| Compound | System | Functional | Remark | Shift of the onset of the O K-edge absorption (relative to the same atom without the defect, highest of 32 sites) [eV] | Scatter (1σ) of the shift of the onset of the O K-edge absorption (over 32 sites) [eV] | Shift of the onset of the O K-edge absorption (relative to the same atom without the defect, mean over the 5 sites where it's bonded to 2 Ga and 1 Zn) [eV] | Shift of the onset of the O K-edge absorption (relative to the same atom without the defect, mean over the 5 sites where it's bonded to 2 In and 1 Ga) [eV] | Shift of the onset of the O K-edge absorption (relative to the same atom without the defect, mean over the 4 sites where it's bonded to 1 In and 2 Ga) [eV] | Shift of the onset of the O K-edge absorption (relative to the same atom without the defect, mean over the 7 sites where it's bonded to 1 In, 1 Ga and 1 Zn) [eV] |
|---|---|---|---|---|---|---|---|---|---|
| InGaZnO₄ in a low-density amorphous state at 5.53 g/cm³ | O atom (of those within 4 Å) whose 1s level changes most at an O vacancy (charge 0) | r²SCAN with a full core hole | such values missed their lab check; a learned potential made the glass; some sites may ionize in a larger cell; some sites include a lasting rearrangement of the glass | 0.66 | 0.38 | -0.29 | -0.20 | -0.38 | -0.35 |